crystal	space group	theory	result
NaTl3Sb2Te6	C2/m	r2SCAN+rVV10	modulus of the antimony nuclear quadrupole coupling e²Qq/h 19.4 MHz; highest NQR transition frequency for Sb 5.23 MHz
SrCaCu(PO4)2	#2	r2SCAN+U	modulus of the calcium nuclear quadrupole coupling e²Qq/h 1.91 MHz; highest NQR transition frequency for Ca 0.403 MHz; principal EFG component Vzz at the Cu site -14.6 ×10²¹ V/m²; EFG asymmetry (Cu) 0.11; modulus of the copper nuclear quadrupole coupling e²Qq/h 77.9 MHz; highest NQR transition frequency for Cu 39.0 MHz
Li2SrSnBr6	#15	r2SCAN+rVV10	modulus of the strontium nuclear quadrupole coupling e²Qq/h 12.2 MHz; highest NQR transition frequency for Sr 1.99 MHz; principal EFG component Vzz at the Sn site 1.91 ×10²¹ V/m²; EFG asymmetry (Sn) 0.78
BiSnSbO6	#163	r2SCAN	modulus of the oxygen nuclear quadrupole coupling e²Qq/h 5.78 MHz; highest NQR transition frequency for O 1.67 MHz
Pd3SbAs	C2/m	r2SCAN	modulus of the arsenic nuclear quadrupole coupling e²Qq/h 76.4 MHz; highest NQR transition frequency for As 38.4 MHz
TiNb2B6	#191	r2SCAN	modulus of the niobium nuclear quadrupole coupling e²Qq/h 37.1 MHz; highest NQR transition frequency for Nb 6.18 MHz; principal EFG component Vzz at the B site -0.14 ×10²¹ V/m²; EFG asymmetry (B) 0.79; modulus of the boron nuclear quadrupole coupling e²Qq/h 0.136 MHz; highest NQR transition frequency for B 0.075 MHz
KIn2AlCl6	#164	r2SCAN+rVV10	modulus of the indium nuclear quadrupole coupling e²Qq/h 58.1 MHz; highest NQR transition frequency for In 9.68 MHz; principal EFG component Vzz at the Al site 0.023 ×10²¹ V/m²; EFG asymmetry (Al) 0.00; modulus of the aluminum nuclear quadrupole coupling e²Qq/h 0.083 MHz; highest NQR transition frequency for Al 0.025 MHz
Sr3Ni6Sb4As2	Immm	r2SCAN	modulus of the arsenic nuclear quadrupole coupling e²Qq/h 95.8 MHz; highest NQR transition frequency for As 49.2 MHz
Sc2ZnIn	#123	r2SCAN	modulus of the zinc nuclear quadrupole coupling e²Qq/h 7.87 MHz; highest NQR transition frequency for Zn 2.36 MHz; principal EFG component Vzz at the In site -5.00 ×10²¹ V/m²; EFG asymmetry (In) 0.00; modulus of the indium nuclear quadrupole coupling e²Qq/h 93.3 MHz; highest NQR transition frequency for In 15.5 MHz
Rb2ThI4Br2	C2/m	r2SCAN+rVV10	modulus of the thorium nuclear quadrupole coupling e²Qq/h 1189 MHz; highest NQR transition frequency for Th 352 MHz; principal EFG component Vzz at the I site -5.83 ×10²¹ V/m²; EFG asymmetry (I) 0.99; modulus of the iodine nuclear quadrupole coupling e²Qq/h 96.9 MHz; highest NQR transition frequency for I 25.7 MHz
SrLa2Ag6	#191	r2SCAN	modulus of the lanthanum nuclear quadrupole coupling e²Qq/h 9.00 MHz; highest NQR transition frequency for La 1.93 MHz; principal EFG component Vzz at the Ag site 9.92 ×10²¹ V/m²; EFG asymmetry (Ag) 0.43
TiCoPt	#63	r2SCAN	modulus of the cobalt nuclear quadrupole coupling e²Qq/h 28.1 MHz; highest NQR transition frequency for Co 5.90 MHz
potassium thiobenzoate (C7H5KOS)	#15	r2SCAN+rVV10	modulus of the oxygen nuclear quadrupole coupling e²Qq/h 9.23 MHz; highest NQR transition frequency for O 2.74 MHz; principal EFG component Vzz at the S site 17.4 ×10²¹ V/m²; EFG asymmetry (S) 0.78; modulus of the sulfur nuclear quadrupole coupling e²Qq/h 29.3 MHz; highest NQR transition frequency for S 16.0 MHz
C14H10CoN8O2	#12	r2SCAN+rVV10	modulus of the oxygen nuclear quadrupole coupling e²Qq/h 16.1 MHz; highest NQR transition frequency for O 4.77 MHz
CrSO4·3H2O	#9	r2SCAN+U	modulus of the sulfur nuclear quadrupole coupling e²Qq/h 2.69 MHz; highest NQR transition frequency for S 1.35 MHz
LaTiTeO6	P312	r2SCAN	modulus of the oxygen nuclear quadrupole coupling e²Qq/h 5.10 MHz; highest NQR transition frequency for O 1.51 MHz